First-principles data

## Sc3Rh2Ag intermetallic (P4/mmm)
DFT-PBEsol results
heat of formation: -0.8 eV per atom

## Pt4Cu intermetallic (R-3m)
BEEF-vdW results
remark: doubtful: it includes the strain energy of another functional's geometry
heat of formation: 0.0 eV per atom

## ordered Cd0.8Zn0.2Se0.6S0.4 (C2)
DFT-HSE06 results
heat of formation: -0.8 eV per atom

## Pt2PdGe4 (platinum palladium germanide) (R-3m)
DFT-HSE06 results
remark: doubtful: it includes the strain energy of another functional's geometry
heat of formation: -0.4 eV per atom

## V2Mo intermetallic (I4/mmm)
SevenNet-0 (machine-learned potential) results
heat of formation: -0.1 eV per atom

## Y5SiSe4 (I4/m)
MS1 results
remark: doubtful: it includes the strain energy of another functional's geometry
heat of formation: -1.7 eV per atom

## Ta2S (tantalum sulfide) (P4/nmm)
r²SCAN+D3(BJ) results
heat of formation: -0.7 eV per atom

## Hf3ZrO (Pm-3m)
BEEF-vdW results
heat of formation: -1.0 eV per atom